At the GGA-PBEsol level, Na₄SeO₅ (I4, no. 79) shows a wavenumber of the lowest-lying optical phonon at the Brillouin zone centre (negative if imaginary) of 137.9 cm^-1, a direction-averaged optical dielectric constant of 2.962 and a mean long-wavelength refractive index of 1.721.
According to PET-MAD-S 1.6 (machine-learned potential), Ta₃W₂Mo₃ (Imm2, no. 44) has a wavenumber of the lowest-lying optical phonon at the Brillouin zone centre (negative if imaginary) of 82.01 cm^-1.
According to MACE-MPA-0+D3(BJ) (machine-learned potential), ordered AgSr₀.₅Ca₀.₅MgSiN₃ (C2, no. 5) has a wavenumber of the lowest-lying optical phonon at the Brillouin zone centre (negative if imaginary) of 71.05 cm^-1.
According to optPBE-vdW, CaAl₂Sb (P4/mmm, no. 123) has a wavenumber of the lowest-lying optical phonon at the Brillouin zone centre (negative if imaginary) of -52.90 cm^-1.